{"compound": "monoclinic Rb₂NaLi₂ReO₆", "space_group": "C2/m", "method": "r2SCAN", "principal EFG component Vzz at the Re site [×10²¹ V/m²]": 7.36, "ηQ(Re)": 0.81, "absolute value of eQV_zz/h at the rhenium nucleus [MHz]": 345, "highest nuclear quadrupole resonance frequency of rhenium [MHz]": 94.3}
{"compound": "orthorhombic Ti₅Nb₅P₆", "space_group": "Amm2", "method": "r2SCAN", "calculated bandgap energy [eV]": 0.00}
{"compound": "C4H9ClO2S", "space_group": "P21/c", "method": "r²SCAN+rVV10", "electron effective mass mn* (density of states) [m_0]": 4.9, "Nc at 300 K [cm^-3]": 2.7e+20, "energy separation to the next conduction band [eV]": 0.00, "valence-band hole effective mass [m_0]": 28, "valence-band density-of-states effective mass [m_0]": 21, "VB effective density of states at 300 K [cm^-3]": 2.5e+21}
{"compound": "triclinic Mg₂Ta₂O₇", "space_group": "P-1", "method": "r2SCAN", "absolute value of eQV_zz/h at the tantalum nucleus [MHz]": 716, "highest nuclear quadrupole resonance frequency of tantalum [MHz]": 141}
{"compound": "monoclinic RbHgIF₂", "space_group": "P2₁/m", "method": "r²SCAN+rVV10 shifted to the HSE06 gap", "refractive index for 589 nm light polarised parallel to the b-axis": 1.73, "refractive index at 589 nm at 31° to the c axis": 1.75, "refractive index at 589 nm in a direction 24° from the a axis": 2.03}
{"compound": "orthorhombic Sc₆Ni₁₈Ge₁₁", "space_group": "Immm", "method": "r2SCAN", "atomic volume [A^3/atom]": 13.1}
{"compound": "tetragonal PdPtAgGa", "space_group": "P4mm", "method": "r2SCAN", "remark": "metallic, and in good metals electrons carry most of the heat", "κel at 300 K from the Wiedemann–Franz relation [W/m-K]": 150, "K/G": 3.11, "longitudinal sound velocity [km/s]": 4.19, "shear wave velocity [km/s]": 1.99, "average speed of sound [km/s]": 2.24, "Debye temperature (ΘD) [K]": 269, "minimum lattice thermal conductivity κ_min [W/m-K]": 0.74}
{"compound": "cubic TiFeRuIr", "space_group": "F-43m", "method": "r2SCAN", "volume magnetization μ0M [T]": 0.99, "spin polarization at the Fermi level [%]": -5}